Calculated properties

| Formula | Symmetry | Functional | Interband imaginary permittivity ε″ at 3 eV | Interband imaginary permittivity ε″ at 5 eV |
|---|---|---|---|---|
| PdBaH$_4$ | No. 63 | DFT-r2SCAN | 1.6 | 2.5 |
| ZnCu$_5$Y$_6$ | No. 65 | DFT-r2SCAN | 6.9 | 7.9 |